First-principles data

compound, symmetry, case, functional, remark, result
amorphous InGaZnO4 generated with a cooling rate of 3 K/ps, -, "In atom (bonded to 5 O; to 6 O without the defect; 2.58 Å from the defect) at an O vacancy holding one H (charge +1; as H on metal; the missing O was bonded to 2 In, 1 Ga and 1 Zn; nearest metals Ga at 1.6 Å, Zn at 2.0 Å, In at 2.2 Å, In at 2.6 Å and Zn at 3.3 Å)", r²SCAN, "not checked against measurements; a learned potential made the glass; without the cell's charged background, about 0.2 eV higher per unit of positive charge; with the core hole its sign may differ", initial-state ΔBE(In 1s) vs. the In mean in the defect-free film 0.43 eV; initial-state ΔBE(In 1s) vs. the same atom without the defect 0.27 eV
HfO2 in the polar orthorhombic Pca2_1 phase, -, "(001) thin film, +3% biaxial misfit strain, collective polarization reversal with the roles of the polar and spacer layers interchanged", r2SCAN+rVV10, not checked against measurements, ΔE_sw (switching barrier) 51.9 meV per formula unit; P_sp (half the switching charge along c) 41.3 μC cm⁻²
the gas-phase dissociation GeHEt2⁻ → GeHEt⁻ + C2H5, -, -, ωB97M-V//ωB97X-D3(BJ), not checked against measurements, ΔE_diss(0 K) 2.49 eV
a-SiO2 with a surface OH coverage of 4.1 per nm², -, "reaction O-H* + GeCl4 → O-GeCl3* + HCl, 1.45 nm² surface unit cell, gas-phase pressure of 10 Pa", transition-state theory on HSE06-D3(BJ)//r2SCAN+rVV10, r2SCAN+rVV10 missed its lab check on sticking probabilities; a higher saddle may lie on the way; one patch of a glass that a learned potential made; the slab has a lower form, log10 of the reverse rate constant in s⁻¹ at 250 °C 5.4; log10 of the probability of reaction per gas-surface collision at 250 °C -8.4
ligand exchange [Ti(OH)4(H2O)2] + C5H9NO2 → [Ti(C5H8NO2)(OH)3(H2O)] + 2 H2O in water, -, "ligand, in any protonation state: L-prolinate", PBE0-D3(BJ)/SMD//B3LYP-D4 with 12 explicit outer waters, "not checked against measurements, and ωB97M-V/SMD's mean absolute error on binding constants is 1.8 log units", log K at 25 °C 7.3
silicon carbide (SiC), P63mc, "B substituting for C at the Si-core basal-plane 90° Shockley partial, 4H polytype, Burgers vector 1/3⟨1-100⟩, line along ⟨11-20⟩, glide plane (0001), core structure: glide set, with the double-period reconstruction, one defect per 12.3 Å of line", r²SCAN, not checked against measurements, "ε(+1/-1) − E_VBM,bulk at the core 1.11 eV; (0/-1) transition level above the bulk valence band maximum for the defect in bulk material 0.35 eV"
uncovered (110) face of molybdenum, -, "Cl atom (bonded to 3 Mo of the surface) of the adsorbed product of the step TiCl4 → TiCl3* + Cl*, coverage = 0.89/nm2", r2SCAN ΔSCF on r2SCAN+rVV10 geometries, "its lab check passed, but had no case like this; the product may have lower forms", "binding energy of the Cl 2p3/2 photoemission line (zero at the Fermi level, calibrated using one measured line) 199.38 eV"
a Ga vacancy near the interface of Al2O3 on GaN(0001), -, "6.1 Å into the GaN from interface 1, the Ga face, (0001), of GaN against Al2O3, at a site bonded to 4 N, Fermi level at the VBM of GaN, against α-Ga", r²SCAN, one site in one model; not checked against measurements, "formation energy, charge state 0 7.50 eV; formation energy, charge state -1 8.46 eV; formation energy, charge state -2 9.79 eV"
amorphous In-Zn-O with In:Zn = 1:1, -, "O atom (bonded to 1 In and 2 Zn; to 1 In and 3 Zn without the defect; 2.86 Å from the defect) at interstitial H (charge -1; as a hydroxyl; nearest metals In at 2.6 Å, In at 2.6 Å, Zn at 2.7 Å, In at 2.7 Å and Zn at 2.7 Å)", LAK on r2SCAN geometries, "such values missed their lab check; a learned potential made the glass; the structure isn't a minimum in HSE06; it may ionize in a larger cell; metals trap two of the electrons, and in HSE06 such forms are almost never as stable as charge +1; includes a lasting rearrangement of the glass", ¹⁷O C_Q 3.48 MHz
β-Si3N4(0001) passivated by 6.0 NH2 and 6.0 NH per nm², -, "etch step (*N)SiF3 + H2O(g) + H2O(g) → *NH + H2O(g) + SiF3(OH)(g) (H2O breaking the last Si-N back bond, with a second H2O as the proton's relay; once the site has reacted with 2 HF; the site also has a dative bond), 1.50 nm² slab cell", r2SCAN+rVV10, other bonds change too; the reference surface relaxed to a lower form, "r(N–H) for the newly formed bond, product 1.01 Å"
clean silicon (001) 2×1 surface under an equibiaxial in-plane strain of +1.5%, -, "reaction P (adatom) + Si (top layer) → P (top layer) + Si (adatom) (incorporation of an adatom), in-plane supercell area 2.44 nm²", RPBE//r2SCAN+rVV10, not checked against measurements, incorporation energy (negative if favorable) -0.30 eV
Ru(acac)2(CO)2 adsorbed on Ru(0001) precovered with 1.3 acac per nm², -, "1.59 nm² cell, acac: acetylacetonate", rev-vdW-DF2, this method missed its lab check on clean surfaces, E_ad (negative = bound) -2.91 eV; change in adsorption energy relative to the clean surface (positive = weaker binding) -0.03 eV
gas-phase reaction e + AsH2(CF3) → CF3⁺ + AsH2 + 2e, -, -, PBE0-D3(BJ)//ωB97X-D3(BJ), not checked against measurements, thermodynamic energy threshold E_thr at 0 K 11.68 eV
surface reaction Ta(NH2)F2* → TaF2* + NH2* on the N termination of ε-phase TaN(10-11), -, -, r2SCAN+rVV10//rev-vdW-DF2, this method puts whole depositions too far uphill, ΔE_r (each adsorbed species calculated separately) -0.22 eV
reaction Ni(Me-amd)* → Ni(CH3NC(CH3)NCH2)* + H* on Ni(111), -, "Me-amd: N,N'-dimethylacetamidinate", RPBE//rev-vdW-DF2, this method puts whole depositions too far uphill, ΔE_r (each adsorbed species calculated separately) -0.23 eV
SiH2(NEt2)2 adsorbed on bare bixbyite Y2O3(111), -, "coverage 0.52 per nm², intact", RPBE-D3//r2SCAN+rVV10, not checked against measurements, "energy of adsorption, negative when adsorption is favorable -1.95 eV"
isolated slab with 6 metal-atom layers built from bulk ferroelectric Pca21 Hf0.5Zr0.5O2 in the (101) orientation, -, "c-axis polarization, plane-by-plane Hf/Zr alternation, 1×2 surface supercell, 1 extra O²⁻ on the positive surface and as many missing from the negative surface per 74 Å²", r2SCAN+rVV10, not checked against measurements; the k-mesh can miss a band edge, electron affinity of the P+ face measured from the bulk E_C 2.61 eV; bulk-referenced electron affinity (negative polarization face) 2.02 eV
extra O atom at an interstitial site near the amorphous HfO2/amorphous In3GaZn2O8 interface, -, "z = 5.9 Å into a-HfO2 (z = 0 at interface 1), bonding neighbors: q = +2, 2 Hf + 1 O, and q = -2, 3 Hf", HSE06, one site in one model; a metastable level; the glass itself may hold the carrier; this method missed its lab check, "0/-1 CTL referenced to the VBM of amorphous In3GaZn2O8 1.77 eV; trap depth below the conduction band of amorphous In3GaZn2O8, 0/-1 transition 0.50 eV; 0/-1 CTL referenced to the VBM of amorphous HfO2 2.24 eV; trap depth below the conduction band of amorphous HfO2, 0/-1 transition 3.31 eV"
acac* → CH3C(O)CHC(CH2)O* + H* on the Co(0001) surface, -, acac: acetylacetonate, RPBE//rev-vdW-DF2, -, activation barrier relative to the adsorbed reactant 1.02 eV
parallel-plate capacitor of wurtzite-type Al0.67Sc0.33N(0001) with both Mo(110) plates grounded, -, "8 cation planes thick, ordered alloy with zigzag chains of the rarer cation, bcc Mo strained to fit the film, abrupt single-domain model, with 1 N added for each outermost cation at its top interface, polarized away from the top interface", PBEsol on r2SCAN+rVV10 geometries, not checked against measurements; an electrode reconstructed, change in conduction band offset at the top electrode relative to the stoichiometric interface 0.97 eV
polar orthorhombic ZrO2 (space group 29) with cation-site Sr at 3.12% and compensating O vacancies on 1.56% of the O sublattice, -, "(111) epitaxial film, -2% biaxial strain, alloy modeled by one Zr31SrO63 SQS, polarization reversal of 32 formula units along the lowest path found without constraints", r²SCAN, not checked against measurements, ΔE_sw (switching barrier) 26.1 meV per formula unit
amorphous In-Ga-Zn-O (In:Ga:Zn = 5:1:3), -, "In atom (bonded to 5 O at 2.09 to 2.18 Å), quenched sample no. 3, free of defects", r²SCAN, "such values missed their lab check, which had only other elements; a learned potential made the glass", ¹¹⁵In nuclear quadrupole coupling constant (C_Q) 253 MHz; asymmetry parameter of the nuclear quadrupole interaction 0.86
two-step rhodium thermal ALD on a Rh(111) substrate with a Rh(hfacac)(CO)2–(CH3)2NNH2 pulse sequence, -, "doses: 10 Pa for 2 s then 100 Pa for 10 s, with 5 s purges, hfac: hexafluoroacetylacetonate", a mean-field microkinetic model on optB88-vdW//rev-vdW-DF2 (worse than guessing on published processes), "this model missed its lab check; the model has no sink for the precursor's carbon, so any that stays limits growth; no growth of Rh, with solid C favoured; that may be false, as this functional puts deposition too far uphill; not yet steady", net Rh growth per cycle at 100 °C 0.031 atoms/nm²
"dissociative (e,2e) reaction of gas-phase SnH2I2 leading to neutral SnH2I and the I⁺ ion", -, -, r2SCAN-D4//ωB97X-D3(BJ), not checked against measurements, thermodynamic energy threshold E_thr at 0 K 12.96 eV